| formula | space group | method | result |
|---|---|---|---|
| Sr3Ir4Ga2 | C2/m, #12 | r²SCAN | imaginary part of the dielectric constant due to interband transitions at 0.5 eV 45; imaginary part of the dielectric constant due to interband transitions at 0.75 eV 35; imaginary part of the dielectric constant due to interband transitions at 1 eV 26; imaginary part of the dielectric constant due to interband transitions at 1.25 eV 15; imaginary part of the dielectric constant due to interband transitions at 1.5 eV 14; imaginary part of the dielectric constant due to interband transitions at 2 eV 14 |
| Zr2CP | P6_3/mmc, #194 | r²SCAN | imaginary part of the dielectric constant due to interband transitions at 3 eV 14; imaginary part of the dielectric constant due to interband transitions at 5 eV 9.7 |
| Ba3Sn4Bi4 | Immm, #71 | r²SCAN+rVV10 | imaginary part of the dielectric constant due to interband transitions at 3 eV 16; imaginary part of the dielectric constant due to interband transitions at 5 eV 6.4 |
| LaPd5 | Cmmm, #65 | r²SCAN | imaginary part of the dielectric constant due to interband transitions at 0.5 eV 33; imaginary part of the dielectric constant due to interband transitions at 0.75 eV 27; imaginary part of the dielectric constant due to interband transitions at 1 eV 23; imaginary part of the dielectric constant due to interband transitions at 1.25 eV 25; imaginary part of the dielectric constant due to interband transitions at 1.5 eV 25; imaginary part of the dielectric constant due to interband transitions at 2 eV 20 |
| YMo2SiC | Cmcm | r²SCAN | imaginary part of the dielectric constant due to interband transitions at 3 eV 16; imaginary part of the dielectric constant due to interband transitions at 5 eV 8.9 |
| La4SiTeS2 | P2/m | r²SCAN+rVV10 | imaginary part of the dielectric constant due to interband transitions at 3 eV 5.9; imaginary part of the dielectric constant due to interband transitions at 5 eV 7.7 |
| Sr2Cu4Ga3Sn | P-4m2 | r²SCAN | imaginary part of the dielectric constant due to interband transitions at 3 eV 5.5; imaginary part of the dielectric constant due to interband transitions at 5 eV 5.6 |
| ScPd2Ge3 | I4/mmm, #139 | r²SCAN | imaginary part of the dielectric constant due to interband transitions at 3 eV 13; imaginary part of the dielectric constant due to interband transitions at 5 eV 6.5 |
| FeNp2N3 | Immm, #71 | r²SCAN | imaginary part of the dielectric constant due to interband transitions at 0.5 eV 30; imaginary part of the dielectric constant due to interband transitions at 0.75 eV 21; imaginary part of the dielectric constant due to interband transitions at 1 eV 19; imaginary part of the dielectric constant due to interband transitions at 1.25 eV 17; imaginary part of the dielectric constant due to interband transitions at 1.5 eV 16; imaginary part of the dielectric constant due to interband transitions at 2 eV 8.5 |
| Ca3Pb | Pm-3m, #221 | r²SCAN | imaginary part of the dielectric constant due to interband transitions at 3 eV 9.9; imaginary part of the dielectric constant due to interband transitions at 5 eV 3.2 |
| CaPt4Ge2 | P42/mnm | r²SCAN | imaginary part of the dielectric constant due to interband transitions at 3 eV 11; imaginary part of the dielectric constant due to interband transitions at 5 eV 6.0 |
| Zr2Be2Cd | Cmmm | r²SCAN | imaginary part of the dielectric constant due to interband transitions at 0.5 eV 53; imaginary part of the dielectric constant due to interband transitions at 0.75 eV 32; imaginary part of the dielectric constant due to interband transitions at 1 eV 27; imaginary part of the dielectric constant due to interband transitions at 1.25 eV 25; imaginary part of the dielectric constant due to interband transitions at 1.5 eV 24; imaginary part of the dielectric constant due to interband transitions at 2 eV 18 |